DFT results

DFT-r2SCAN run on Cu2CdSnSe2S2 in Fmm2 finished: lattice vibrational free energy at 50 K = 28 meV per atom, lattice vibrational free energy at 100 K = 23 meV per atom, lattice vibrational free energy at 200 K = 0.0 meV per atom, lattice vibrational free energy at 298 K = -33 meV per atom, lattice vibrational free energy at 600 K = -178 meV per atom, lattice vibrational free energy at 1000 K = -431 meV per atom